rhombohedral Na2TaNbO6 (space group R3) by DFT (PBEsol) => mean electron mass 0.65 m_e